formula & space group & case & theory & result \\
\hline
tetragonal InGaWO₆ & P4̄2₁m & - & HSE06 & calculated widest gap near the Fermi level 2.969 eV; calculated gap between filled and empty levels 2.969 eV \\
AgInSnTe4 & I-4 & Ga substituting for Sn, 1 in 5 & r2SCAN & substitution energy -0.04 eV \\